Calculations on MgIn2Te4 (I-4) with r²SCAN+rVV10 yield an average Bader volume per Mg atom of 7.7 Å³, an average Bader volume per In atom of 24.5 Å³ and an average Bader volume per Te atom of 47.4 Å³.

With r2SCAN, we obtain for intermetallic SrLa2In9 (P4/mmm) a ρ × λ (worst axis) of 14.4 ×10⁻¹⁶ Ω m².

With r2SCAN, we obtain for LaNbO4 (Cmc21) a DOS effective mass md* of the conduction band of 3.7 m_0, a conduction band effective density of states Nc at 300 K of 1.8e+20 cm⁻³, an energy separation between the two lowest conduction bands of 0.00 eV, a hole effective mass mp* of 3.4 m_0, a valence band DOS mass of 10 m_0 and a valence band effective density of states Nv at 300 K of 8.2e+20 cm⁻³.

With r2SCAN, we obtain for scandium zirconium carbide (Sc2ZrC2) (R-3m) a C_abs/V of a small sphere in water (400–700 nm) of 17 μm²/μm³ and a C_abs/V of a small sphere in water (700–1350 nm) of 9.5 μm²/μm³.

Calculations on La3Mg2Pd3In (Amm2) with r2SCAN yield a color coordinate L* of 79, a colour parameter a* of 1, a CIELAB b* of 12 and a C* value in CIELAB color space of 12.

Calculations on ordered MgIn0.5Al0.5 (P4/mmm) with r2SCAN yield a mean atomic volume of 21 Å³/atom.

With r²SCAN+rVV10, we obtain for (NH4)2Mg3(HPO4)4·8H2O (P-1) an electric field gradient Vzz at N of 0.36 ×10²¹ V/m², an EFG asymmetry parameter η at the N site of 0.29, an abs(CQ) for N of 0.176 MHz and a highest ν_NQR(N) of 0.145 MHz.

Calculations on Gd-155 Moessbauer spectrometry of potassium gadolinium gold selenide (KGdAuSe3) (Cmcm) with r²SCAN+rVV10 yield a Gd isomer shift relative to the SmPd3 source of 0.55 mm/s, a Gd Mössbauer quadrupole coupling constant e²qQ of 2.54 mm/s, an electric field gradient Vzz at Gd of 5.77 ×10²¹ V/m² and an EFG asymmetry parameter η at the Gd site of 0.42.